Computed values

| Compound | Symmetry | System | Theory | Remark | Surface energy [J/m2] |
|---|---|---|---|---|---|
| B$_2$C$_2$Sr(100) | P4/mbm | thickness t = 8.1 Å | HSEsol+SOC | doubtful: it includes the strain energy of another functional's geometry | 2.13 |
| Mg6Sn5Bi | Immm | (001) surface, 21.7 Å film | PET-OMat-S (machine-learned potential) | - | 0.43 |
| Rh$_5$Zn(101) | P4/mmm | thickness t = 5.2 Å | HSE12s | doubtful: it includes the strain energy of another functional's geometry | 2.30 |
| Au$_2$Sn$_2$Sr(100) | P4/nmm | thickness t = 7.0 Å | PET-OMat-S (machine-learned potential) | - | 0.56 |
| C$_2$TiZr$_2$(010) | C2/m | thickness t = 7.0 Å | HSE12s | doubtful: it includes the strain energy of another functional's geometry | 1.76 |
| PbSSnTe(110) | P2$_1$/m | thickness t = 11.0 Å | DFT (PBEsol) | - | 0.29 |
| AsB$_3$P$_2$(11$\bar{2}$0) | P3m1 | thickness t = 8.1 Å | SCAN+rVV10 | doubtful: it includes the strain energy of another functional's geometry | 2.06 |
| Ca$_2$InIr$_2$Sn$_3$(010) | Cm | thickness t = 10.8 Å | r²SCAN+D3(BJ)-ATM | - | 1.34 |
| Sc$_8$Te(10$\bar{1}$0) | P$\bar{6}$2m | thickness t = 7.2 Å | HSE03 | doubtful: it includes the strain energy of another functional's geometry | 1.39 |
| Zr3Zn2O | P4132 | (001) surface, 7.2 Å film | MACE-MPA-0 (machine-learned potential) | - | 1.69 |
| Cu$_4$MoPt$_5$(101) | P4/mmm | thickness t = 8.2 Å | hybrid DFT (HSE06) | doubtful: it includes the strain energy of another functional's geometry | 2.02 |
| Au$_3$Cu$_3$Ga(0001) | P6$_3$/m | thickness t = 6.7 Å | DFT (PBEsol) | - | 1.09 |
| PbTe2 | Pnnm | (001) surface, 11.8 Å film | SCAN | doubtful: it includes the strain energy of another functional's geometry | 0.25 |
| Co$_2$Fe$_3$(110) | P4/mmm | thickness t = 7.9 Å | hybrid DFT (HSE06) | doubtful: it includes the strain energy of another functional's geometry | 2.52 |
| Ba$_3$N$_3$Ru(0001) | P6$_3$/m | thickness t = 10.9 Å | DFT (PBEsol) | - | 0.53 |
| zinc metatitanate (ZnTiO$_3$) | P$\bar{1}$ | (001) surface plane, thickness t = 10.0 Å | optB86b-vdW | doubtful: it includes the strain energy of another functional's geometry | 0.69 |